{"compound": "vanadium nitride", "space_group": "No. 187", "system": "Ag in solid solution, rich limits from the elemental reference phases or the onset of spontaneous vacancy formation, neglecting secondary compound phases", "method": "DFT (r2SCAN)", "remark": "this method missed its lab check; this route is in doubt", "equilibrium activation energy for diffusion by the V vacancy mechanism, relative to its most stable site (V-rich limit) [eV]": 6.80, "equilibrium activation energy Q for diffusion via N vacancies in the V-rich limit, measured from its lowest-energy site [eV]": 5.98, "equilibrium activation energy Q for diffusion via V vacancies in the N-rich limit, measured from its lowest-energy site [eV]": 4.09, "equilibrium activation energy Q for diffusion via N vacancies in the N-rich limit, measured from its lowest-energy site [eV]": 14.11}